Computed values

With DFT-PBEsol, we obtain for La<sub>2</sub>CuSi<sub>3</sub> [P-6m2] (remark: doubtful) an electron-phonon coupling parameter of 0.448.
Calculations on HfZr<sub>2</sub>TiN<sub>2</sub> [Pm] with DFT-r2SCAN yield an electron-phonon coupling parameter of 0.432 and a mean free path l<sub>e</sub> of conduction electrons at 300 K of 4.832 nm.
With DFT-r2SCAN, we obtain for Ti<sub>2</sub>RhAl<sub>5</sub> [Cmmm] an electron-phonon coupling parameter of 0.352 and a mean free path l<sub>e</sub> of conduction electrons at 300 K of 6.706 nm.
Calculations on Ti<sub>3</sub>TaAl<sub>4</sub> [C2/m] with DFT-r2SCAN yield an electron-phonon coupling parameter of 0.416 and a mean free path l<sub>e</sub> of conduction electrons at 300 K of 6.402 nm.
With DFT-r2SCAN, we obtain for VRh [Cmmm] an electron-phonon coupling parameter of 0.242 and a mean free path l<sub>e</sub> of conduction electrons at 300 K of 11.08 nm.
Calculations on LaAu<sub>2</sub>Pt<sub>3</sub> [Cmmm] with DFT-r2SCAN yield an electron-phonon coupling parameter of 0.502 and a mean free path l<sub>e</sub> of conduction electrons at 300 K of 5.982 nm.
Calculations on TiZrGe [Ima2] (on the lattice of TiNbGe) with DFT-r2SCAN yield an electron-phonon coupling parameter of 0.229 and a mean free path l<sub>e</sub> of conduction electrons at 300 K of 9.120 nm.
With DFT-PBEsol, we obtain for AuSb [P21/m] an electron-phonon coupling parameter of 0.779 and a mean free path l<sub>e</sub> of conduction electrons at 300 K of 6.725 nm.
With DFT-r2SCAN, we obtain for NbZr<sub>3</sub>Ga<sub>2</sub> [Fmm2] an electron-phonon coupling parameter of 0.449 and a mean free path l<sub>e</sub> of conduction electrons at 300 K of 3.786 nm.
With DFT-PBEsol, we obtain for PtNiSi<sub>2</sub> [Pmc2<sub>1</sub>] (on the lattice of CoNiSi2) an electron-phonon coupling parameter of 0.340 and a mean free path l<sub>e</sub> of conduction electrons at 300 K of 8.900 nm.
With DFT-r2SCAN, we obtain for Y2GeSi2 [Immm] an electron-phonon coupling parameter of 0.327 and a mean free path l<sub>e</sub> of conduction electrons at 300 K of 9.275 nm.
Calculations on Cu2Au [Immm] (on the lattice of Pd2Au) with DFT-PBEsol yield an electron-phonon coupling parameter of 0.254 and a mean free path l<sub>e</sub> of conduction electrons at 300 K of 18.91 nm.
Calculations on ZrNbVW [F-43m] (on the lattice of TiNbVW) with DFT-r2SCAN yield an electron-phonon coupling parameter of 1.168 and a mean free path l<sub>e</sub> of conduction electrons at 300 K of 2.196 nm.
With DFT-r2SCAN, we obtain for nickel trialuminide (NiAl<sub>3</sub>) [Cmcm] an electron-phonon coupling parameter of 0.320 and a mean free path l<sub>e</sub> of conduction electrons at 300 K of 13.79 nm.
Calculations on MoNb<sub>2</sub>N<sub>3</sub> [Cm] with DFT-r2SCAN yield an electron-phonon coupling parameter of 0.526 and a mean free path l<sub>e</sub> of conduction electrons at 300 K of 5.029 nm.
Calculations on Cu<sub>3</sub>Al [Pmm2] with DFT-r2SCAN yield an electron-phonon coupling parameter of 0.229 and a mean free path l<sub>e</sub> of conduction electrons at 300 K of 20.19 nm.
Calculations on AuCu4Sn [F-43m] with DFT-r2SCAN yield an electron-phonon coupling parameter of 0.535 and a mean free path l<sub>e</sub> of conduction electrons at 300 K of 7.726 nm.
With DFT-PBEsol, we obtain for PtAg<sub>2</sub>Cu [Cmmm] (on the lattice of PtPd2Cu) an electron-phonon coupling parameter of 0.119 and a mean free path l<sub>e</sub> of conduction electrons at 300 K of 36.42 nm.
Calculations on TiZr [P2<sub>1</sub>/m] (on the lattice of TiTa) with DFT-PBEsol (remark: doubtful) yield an electron-phonon coupling parameter of 1.430 and a mean free path l<sub>e</sub> of conduction electrons at 300 K of 1.219 nm.
With DFT-r2SCAN, we obtain for Al3Ge [Pm-3m] (remark: doubtful) an electron-phonon coupling parameter of 1.016 and a mean free path l<sub>e</sub> of conduction electrons at 300 K of 8.588 nm.
Calculations on W2MoSi [Ama2] with DFT-r2SCAN yield an electron-phonon coupling parameter of 0.435 and a mean free path l<sub>e</sub> of conduction electrons at 300 K of 7.555 nm.
With DFT-r2SCAN, we obtain for Nb<sub>2</sub>InB<sub>2</sub> [Cmmm] an electron-phonon coupling parameter of 0.900 and a mean free path l<sub>e</sub> of conduction electrons at 300 K of 3.134 nm.
With DFT-PBEsol, we obtain for LaAuGa [Imm2] an electron-phonon coupling parameter of 0.315 and a mean free path l<sub>e</sub> of conduction electrons at 300 K of 7.001 nm.
Calculations on Ti<sub>2</sub>NbSn [Cmcm] with DFT-r2SCAN yield an electron-phonon coupling parameter of 0.492 and a mean free path l<sub>e</sub> of conduction electrons at 300 K of 2.564 nm.
Calculations on Ba2Ga3Al [Cm] with DFT-PBEsol yield an electron-phonon coupling parameter of 0.634 and a mean free path l<sub>e</sub> of conduction electrons at 300 K of 3.734 nm.
Calculations on RhAl<sub>3</sub> [Cmcm] with DFT-r2SCAN yield an electron-phonon coupling parameter of 0.359 and a mean free path l<sub>e</sub> of conduction electrons at 300 K of 10.30 nm.
With DFT-r2SCAN, we obtain for Nb5Sn [Cmmm] an electron-phonon coupling parameter of 0.713 and a mean free path l<sub>e</sub> of conduction electrons at 300 K of 3.098 nm.
Calculations on Ni<sub>2</sub>Au [Fd-3m] with DFT-PBEsol yield an electron-phonon coupling parameter of 0.166 and a mean free path l<sub>e</sub> of conduction electrons at 300 K of 9.787 nm.
With DFT-PBEsol, we obtain for HfTi<sub>3</sub>N<sub>4</sub> [Pm-3m] an electron-phonon coupling parameter of 0.738 and a mean free path l<sub>e</sub> of conduction electrons at 300 K of 3.845 nm.
Calculations on L12 ZrPt3 [Pm-3m] with DFT-r2SCAN yield an electron-phonon coupling parameter of 0.066 and a mean free path l<sub>e</sub> of conduction electrons at 300 K of 93.35 nm.
Calculations on Ti<sub>3</sub>B<sub>4</sub> [Immm] with DFT-r2SCAN yield an electron-phonon coupling parameter of 0.224 and a mean free path l<sub>e</sub> of conduction electrons at 300 K of 12.00 nm.
With DFT-r2SCAN, we obtain for ZrAuZnSn [Pmmm] an electron-phonon coupling parameter of 0.419 and a mean free path l<sub>e</sub> of conduction electrons at 300 K of 8.368 nm.